DFT results

compound; space group; case; theory; calculated Eg [eV]; experimental value
WN; P63mc; (10-10) surface, 7.5 Å film; DFT-r2SCAN; 0.00; -
hexagonal diamond silicon; No. 194; -; DFT-PBEsol; 0.29; optical gap 1.2 eV (4H, single crystal)
orthorhombic GaAl; No. 39; -; r²SCAN+D3(BJ); 0.00; -
monoclinic gallium(III) oxide (100); -; thickness t = 12.1 Å; DFT-PBEsol; 1.93; bulk Ga2O3 (β, C2/m): optical gap 4.7 eV (single crystal, (100) face, UV transmission)
chalcopyrite CuInSe2; I-42d; -; PBEsol+D3; 0.00; band gap 1.02 eV (chalcopyrite, 300 K)
scheelite zirconium germanate; -; -; WC; 3.80; -
orthorhombic SiSeS; No. 24; -; GW (G0W0@PBE); 3.82; -
Cd4Se2STe; Pm; -; DFT (LDA); 0.23; -